{"formula": "Li3GeSb3Te7", "sg": "R3", "case": "temperature: 600, bands: hse06, carriers: electrons, doping: 19", "xc": "strained cells' levels (r²SCAN, without spin-orbit coupling)", "electrons' deformation potential [eV]": 2.0}
{"formula": "LiGeB6", "sg": "Cmce", "xc": "DFT (r2SCAN)", "net magnetic moment [μB per atom]": 0.00}